{"formula": "Si0.5Ge0.5(100), with OH on each dimer's Si and H on its Ge, on alternate sides of the row", "case": "adsorbed product of the step O-H* + Si2Cl6 → O-Si(SiCl3)Cl2* + HCl (SiCl3 = trichlorosilyl), coverage 0.82 per nm²", "xc": "r²SCAN on r²SCAN+rVV10 geometries", "remark": "one random arrangement of the alloy; the product may have lower forms", "vacuum level with the adsorbate relative to that of the adsorbate-free surface [eV]": 0.30}
{"formula": "a-InGaZnO₄ (6.9 OH/nm²)", "case": "adsorbed product of the step O-BCl2* + H2O → O-BCl(OH)* + HCl (earlier: BCl3 binds at O-H and loses Cl as HCl), 0.86 nm⁻² coverage", "xc": "r²SCAN on r²SCAN+rVV10 geometries", "remark": "one small patch, and a learned potential made the glass; the surface is metastable, as it has a lower form; the product may have lower forms", "vacuum level with the adsorbate relative to that of the adsorbate-free surface [eV]": 0.64}